Compound & Symmetry & Case & Functional & Remark & Result \\
\hline
In0.25Al0.6875Ga0.0625N–Ga0.75Al0.25N heterointerface, coherently strained to (10−10)-oriented GaN & - & - & HSE06+SOC & the electron barrier from the first layer into the second missed its lab check & electron barrier from the first layer into the second 0.285 eV \\
Ge0.5Si0.5–Sn0.09375Si0.90625 heterointerface, coherently strained to (001)-oriented Ge & - & - & HSE06+SOC & the electron barrier from the first layer into the second missed its lab check & electron barrier from the first layer into the second -0.215 eV; hole barrier from the first layer into the second 0.204 eV; computed second layer's gap 0.662 eV \\
AlVO4 & P-1 & vanadium on the Al site, 2i site, fractional coordinates 0.25, 0.8, 0.09, growth regime where this defect forms most readily & r2SCAN with HSE06 band edges & - & formation energy with Fermi level in mid gap -0.08 eV \\
KHg2ScCl8 & P-1 & - & r2SCAN+rVV10 & - & field gradient Vzz (Hg) -44.5 ×10²¹ V/m²; field gradient's asymmetry (Hg) 0.35 \\
Zn0.65Cd0.35SnAs2 & I-42d & disordered solid solution & DFT-HSE06 & - & computed band gap 0.57 eV \\
TaCoPd2 & Amm2 & - & r2SCAN+SOC & - & magnetic anisotropy constant 0.030 MJ/m³; magnetic anisotropy energy 0.011 meV per magnetic atom \\
VWCoIr & Pmmm & - & r2SCAN+SOC & - & orbital moments (spins along a, Co) 0.053 μB; orbital moments (spins along a, Ir) 0.034 μB; orbital moments (spins along c, Ir) 0.024 μB \\
Gd2YMg3Pd2Au & Amm2 & - & DFT-r2SCAN & - & quadrupole coupling size (Au) 93.0 MHz; highest NQR line (Au) 46.8 MHz \\